Computed values

We ran r²SCAN+rVV10 with independent particles and HSE06's gap, at long wavelengths on Cs₂K₄HgS₃ [R3m] (gap: HSE06, wavelength: 589, thickness: 500) and found that its long-wavelength refractive index (IPA) is 1.93 and its IPA birefringence Δn(0) in the static limit is 0.086.

When antifluorite Li2S [Fm-3m] (gap: HSE06, wavelength: 589, thickness: 500) is calculated with r²SCAN with independent particles and HSE06's gap, at long wavelengths, the long-wavelength refractive index (IPA) is 1.94 and the IPA birefringence Δn(0) in the static limit is 0.000.

When K₂CuP [Cmcm] (gap: own, wavelength: 589, thickness: 500) is calculated with r²SCAN+rVV10 with independent particles and r²SCAN+rVV10's gap, at long wavelengths, the long-wavelength refractive index (IPA) is 2.59 and the IPA birefringence Δn(0) in the static limit is 0.496.

When Li2MgGeS4 [P-42m] (gap: own, wavelength: 589, thickness: 500) is calculated with r²SCAN with independent particles and r²SCAN's gap, at long wavelengths, the long-wavelength refractive index (IPA) is 1.89 and the IPA birefringence Δn(0) in the static limit is 0.049.

When LiScO₂ [I4₁/amd] (gap: HSE06, wavelength: 589, thickness: 500) is calculated with r²SCAN+rVV10 with independent particles and HSE06's gap, at long wavelengths, the long-wavelength refractive index (IPA) is 1.91 and the IPA birefringence Δn(0) in the static limit is 0.009.

When CsGaO₂ [I4̄2d] (gap: HSE06, wavelength: 589, thickness: 500) is calculated with r²SCAN with independent particles and HSE06's gap, at long wavelengths, the long-wavelength refractive index (IPA) is 1.78 and the IPA birefringence Δn(0) in the static limit is 0.015.

When BaBO₂(OH) [P2₁/c] (gap: HSE06, wavelength: 589, thickness: 500) is calculated with r²SCAN with independent particles and HSE06's gap, at long wavelengths, the long-wavelength refractive index (IPA) is 1.70 and the IPA birefringence Δn(0) in the static limit is 0.116.

When Na₂SnI₄ [Fmmm] (gap: HSE06, wavelength: 589, thickness: 500) is calculated with r²SCAN with independent particles and HSE06's gap, at long wavelengths, the long-wavelength refractive index (IPA) is 2.23 and the IPA birefringence Δn(0) in the static limit is 0.136.

We ran r²SCAN+rVV10 with independent particles and HSE06's gap, at long wavelengths on RbNbB₆O₁₂ [R3̄c] (gap: HSE06, wavelength: 196, thickness: 500) and found that its long-wavelength refractive index (IPA) is 1.72 and its IPA birefringence Δn(0) in the static limit is 0.106.

When Rb2Ge2O5 [R32] (gap: HSE06, wavelength: 589, thickness: 500) is calculated with r²SCAN+rVV10 with independent particles and HSE06's gap, at long wavelengths, the long-wavelength refractive index (IPA) is 1.59 and the IPA birefringence Δn(0) in the static limit is 0.030.

We ran r²SCAN+rVV10 with independent particles and G0W0's gap, at long wavelengths on CaLa₂GeBr₄ [P3̄m1] (gap: G0W0, wavelength: 1064, thickness: 500) and found that its long-wavelength refractive index (IPA) is 2.82 and its IPA birefringence Δn(0) in the static limit is 0.610.

We ran r²SCAN with independent particles and HSE06's gap, at long wavelengths on K2NaCu3As2 [R3m] (gap: HSE06, wavelength: 589, thickness: 500) and found that its long-wavelength refractive index (IPA) is 2.81 and its IPA birefringence Δn(0) in the static limit is 0.262.